| crystal | case | functional | remark | C_Q (e²qQ/h) of ¹⁷O [MHz] |
|---|---|---|---|---|
| amorphous InGaZnO4 | O atom (bonded to 1 In and 2 Ga at 1.84 to 2.12 Å), defect-free, quenched sample 3 | HSE06 on r2SCAN geometries | such values missed their lab check; a learned potential made the glass | 5.69 |